| formula | symmetry | theory | remark | enthalpy of mixing ΔH$_{mix}$ from the I4/mmm end members HfVSn and ZrVSn [meV per atom] |
|---|---|---|---|---|
| Hf-Zr-V-Sn compound HfZrV$_2$Sn$_2$ | #63 | HSE03 | doubtful: the cell and its end members may not have kept one structure | -0.406 |